DFT results

Y7InO12 [Pm]; DFT (PBEsol); electron band mass 0.83 mₑ
AgNa2LaI6 [R3]; WC; electron band mass 0.95 mₑ
TlRbHgTe [F-43m]; DFT (PBEsol); electron band mass 0.42 mₑ
SnHfSi2O8 [Cmm2]; hybrid DFT (HSE06); electron band mass 0.38 mₑ